AlSc3Si2 in Immm
functional: r2SCAN+rVV10
D(E) averaged from about 0.2 eV below to about 0.2 eV above EF: 0.541 states/eV per atom

B5AlAs2Sb4 in P3m1
functional: MACE-MPA-0 (machine-learned potential)
remark: doubtful: the cell is unstable against strain in DFT
Hill shear modulus: 39.86 GPa
Hill-averaged Young's modulus: 106.0 GPa
C11: 152.4 GPa
C12: 63.71 GPa
C13: 80.01 GPa
C33: 194.4 GPa

AlGa4N3Sb2 in R3m
functional: HSE06
calculated band gap: 0.00 eV

Li2NaP in R3m
functional: SG4
electron band mass: 0.16 m₀

O6Sr3Y2 in I4/mmm, on the lattice of Sr3Sc2O6
functional: r2SCAN
nearest-neighbor distance averaged over all atoms: 2.163 Å
mean bond length between the Y site and its 5 nearest neighbours: 2.091 Å

Pb2S3Sn in Immm, +1% biaxial strain in the (010) plane
functional: SG4
average volume per atom: 25.2 Å³/atom

La4P3Pt4Sb in Imm2, on the lattice of La4Pt4SbAs3
functional: MACE-MPA-0 (machine-learned potential)
wavenumber of the lowest-lying optical phonon at the Brillouin zone centre (negative if imaginary): 36.47 1/cm

SrTe in P63/mmc
functional: PET-MAD-S 1.6 (machine-learned potential)
average volume per atom: 37.9 Å³/atom

LaPZn5 in P4/mmm
functional: BEEF-vdW
formation energy per atom: -0.04 eV atom⁻¹

MoWV8 in P-1
functional: PET-OMat-S (machine-learned potential)
S-wave velocity of the polycrystalline material: 1.830 km s⁻¹
Debye temperature (elastic): 257.4 K

Ca2PdSi in Amm2
functional: PBEsol
electrical resistivity at 300 K: 34.7 μΩ cm

F6IrK in R-3m
functional: PBEsol
remark: without LO-TO splitting
highest-frequency Γ mode without LO–TO splitting: 650 1/cm

PbGeO4 in I41md, on the lattice of SnGeO4
functional: HSE06
calculated band gap: 2.39 eV

Se3Y2 in C2/m, -3% biaxial strain in the (001) plane
functional: PBEsol
remark: without LO-TO splitting
highest-frequency Γ mode without LO–TO splitting: 233 1/cm

Cd2PdY3 in P4/mmm
functional: PBEsol
wavenumber of the lowest-lying optical phonon at the Brillouin zone centre (negative if imaginary): 62.24 1/cm

C4GePb5 in Cm
functional: HSE06
formation energy per atom: 1.34 eV atom⁻¹

O4Zn2Zr in Pbam
functional: SevenNet-l3i5 (machine-learned potential)
B0: 149 GPa

CaMo2O8Sr in I-4
functional: RPA@r2SCAN
formation energy per atom: -2.64 eV atom⁻¹

TiIr2In in Fm-3m
functional: PBEsol
average volume per atom: 15.6 Å³/atom

SrMoF6 in P312
functional: rSCAN
remark: doubtful: it includes the strain energy of another functional's geometry
formation energy per atom: -3.29 eV atom⁻¹

AlCoPtTa in P4mm
functional: r2SCAN
D(E) averaged from about 0.2 eV below to about 0.2 eV above EF: 0.476 states/eV per atom
mean Fermi speed: 3.774 10⁵ m/s
Drude ħω_p (rms average over x, y and z): 4.591 eV
intraband plasma frequency ωp (E ∥ ab): 4.767 eV
Drude plasma energy ħω_p along the c axis: 4.216 eV
bulk resistivity × MFP, directional mean: 13.63 10⁻¹⁶ Ω m²

AsAuLa in P3m1
functional: PBEsol
Debye temperature (elastic): 241.8 K

LuWO4 in P2/c, at 20 GPa
functional: PET-OMAD-S (machine-learned potential)
wavenumber of the lowest-lying optical phonon at the Brillouin zone centre (negative if imaginary): -114.8 1/cm

ZrIn3 in I4/mmm, +2.4% biaxial strain in the (001) plane, other dimensions held
functional: PBEsol
D(E) averaged from about 0.2 eV below to about 0.2 eV above EF: 0.411 states/eV per atom
mean Fermi speed: 5.689 10⁵ m/s
strain energy Es: 16.46 meV/atom
average of the two in-plane principal stresses (tension taken as positive): 4.653 GPa

Cd4Zn4S7Se in P3m1
functional: PBEsol
harmonic average of the effective mass of holes over crystal directions: 0.389 m₀
Hill shear modulus: 22.47 GPa
Hill-averaged Young's modulus: 60.51 GPa
C11: 94.32 GPa
C12: 50.18 GPa

Ge3N8Si2Zr in R-3m
functional: r2SCAN
remark: without LO-TO splitting
highest-frequency Γ mode without LO–TO splitting: 895 1/cm

wurtzite AlN in P63mc, +2% uniaxial strain along [0001]
functional: MEAM (force field)
strain energy Es: 3.214 meV/atom
uniaxial stress (tension positive): 5.027 GPa

W2Mo4RuAg in Pmmm
functional: HSE06
calculated band gap: 0.00 eV

LaPt2ScZn in I-4m2, on the lattice of SrScPt2Zn
functional: LDA
D(E) averaged from about 0.2 eV below to about 0.2 eV above EF: 0.764 states/eV per atom

GdVO4 in P4/nbm, -2% uniaxial strain along [110]
functional: HSE06
calculated band gap: 3.75 eV

Ga2MgSe2Te2 in C2, +2% biaxial strain in the (100) plane
functional: MACE-MPA-0 (machine-learned potential)
strain energy Es: 3.391 meV/atom
average of the two in-plane principal stresses (tension taken as positive): 0.887 GPa

CaO6Sc2Sn in R3
functional: LDA
electron band mass: 0.59 m₀